First-principles data

Formula & System & Theory & Remark & Result \\
\hline
a shorted capacitor of wurtzite Zn0.67Mg0.33O (0001) between Al(111) electrodes & 8 cation planes thick, ordered alloy with zigzag chains of the rarer cation, fcc Al strained to fit the film, single domain, planes counted from the interface that the polarization points away from & r²SCAN+rVV10 & not checked against measurements; an electrode reconstructed; an interface reacted & DOS at the Fermi level in cation layer 7 0.036 per eV per cation; DOS at the Fermi level in cation layer 8 0.066 per eV per cation \\
W(110)-(2×1)-O (0.5 ML, threefold hollow sites) & reaction BuSH → SBu* + H* (by S-H scission, with the H going to the surface's O; BuSH = butanethiol), 1.13 nm² surface unit cell & optB88-vdW//r²SCAN+rVV10 & r2SCAN+rVV10 missed its lab check on barriers & activation energy from the adsorbed state 0.47 eV; apparent activation energy relative to the separated reactants -0.87 eV \\
polar orthorhombic (Pca21) Hf0.5Zr0.5O2 with Ca on 3.12% of the cation sites and compensating vacancies on 1.56% of the O sites & clamped to the polar phase's (111) plane at -2% biaxial strain, in its own lowest orientation, one quasi-random Zr16Hf15CaO63 cell & LDA & not checked against measurements & shortest pseudocubic lattice parameter 4.973 Å; middle pseudocubic lattice parameter 5.005 Å; maximum pseudocubic lattice parameter 5.153 Å \\
binding of C$_2$O$_4$²⁻ to [Ba(H$_2$O)$_9$]²⁺ yielding [Ba(C$_2$O$_4$)(H$_2$O)$_8$] + H$_2$O in aqueous solution & ligand, in any protonation state: oxalate & r²SCAN-D4/SMD//B3LYP-D4 with no outer waters & the same calculation in ωB97M-V/SMD missed its lab check; the method's mean absolute error on like measurements is 8.8 log units & log K for binding at 25 °C 4.9 \\
(Zn, Ti)-codoped w-AlN with Zn on 4.17% and Ti on 4.17% of cation sites & cell and ions relaxed to zero stress, one Al$_{44}$Zn$_2$Ti$_2$N$_{48}$ SQS cell, single ferroelectric domain & LDA & the same calculation in r2SCAN+rVV10 missed its lab check & d33 6.7 pm/V; d31 -2.7 pm/V; d15 -3.1 pm/V; d$_{33}$,f of a substrate-clamped film along the c axis 4.87 pm/V \\
GaMe3 adsorbed on a free sheet of graphene & undissociated, 0.77 molecules/nm² & RPBE-D3//r²SCAN+rVV10 & not checked against measurements & adsorption energy, defined as E(adsorbate/surface) − E(surface) − E(free adsorbate) -0.48 eV \\
freestanding 6-cation-layer (001) slab cleaved from bulk C2/m β-Ga$_2$O$_3$ & Miller indices referred to a 12.2 × 3.0 × 5.8 Å cell, 2×1 surface cell, 2 NH$_3$ adsorbed per 37 Å² cell on each surface & r²SCAN on r²SCAN+rVV10 geometries & not checked against measurements; sensitive to the arrangement of H & absolute value of the vacuum-level discontinuity across the film 0.43 eV \\
bare Ru(0001) & C atom (in CH3; bonded to 3 H, and to 3 Ru of the surface) of reacted AlMe2(OiPr) (split into C4H10AlO (on Ru) and CH3 (on Ru)), coverage 0.99 per nm² & PBEsol ΔSCF on r²SCAN+rVV10 geometries & not checked against measurements; other products may be lower & binding-energy shift of the C 1s photoelectron peak, vacuum-referenced by adding the adsorbate-free surface's work function, relative to C attached to 3 H and one Al in gas-phase Me2AlOiPr -0.19 eV \\
am-HfO$_2$ with a surface OH concentration of 6.7 per nm² & S atom (in ClOS; bonded to O and Cl, and to O of the surface; accepting an H bond from O) of reacted SOCl2 (split into ClO2S (with O from the slab, on Hf) and Cl (on Hf)), areal coverage of 0.84 per square nanometer & PBEsol ΔSCF on r²SCAN+rVV10 geometries & not checked against measurements; one small patch, and a learned potential made the glass; other products may be lower; less sure, as electrons probably drifted into a level that the hole pulls down & S 2p3/2 core-level shift relative to S bonded to O and 2 Cl in gas-phase SOCl$_2$ -3.00 eV \\
gas-phase reaction Co(CO)3(NO) → Co(CO)3 + NO & - & PBE0-D3(BJ) & not checked against measurements & Δ$_r$H(298 K) 180.5 kJ mol⁻¹; ΔS$_{rxn}$ (298 K, 1 bar) 171 J/(mol K) \\
wurtzite AlN containing 8.33 at.% ytterbium relative to total cations & cell and ions relaxed to zero stress, one Al$_{44}$Yb$_4$N$_{48}$ SQS cell, single ferroelectric domain & HSE06 & not checked against measurements & C11 364 GPa; C12 142 GPa; C13 118 GPa; C33 325 GPa; C44 112 GPa \\
O vacancy near the interface of SiO2 on relaxed Si0.25Ge0.75(001) & 0.1 Å into the Si0.25Ge0.75 from interface 1, total charge 0, reaction: Si-Si + H2 → Si-H + H-Si & RPBE + transition-state theory with a kT/h prefactor & one path at one site in one model; the reactants have a lower arrangement; not checked against measurements & log10 of the ZPE-corrected forward rate constant in s⁻¹ at 125 °C -5.5; log10 of the ZPE-corrected forward rate constant in s⁻¹ at 400 °C 2.2 \\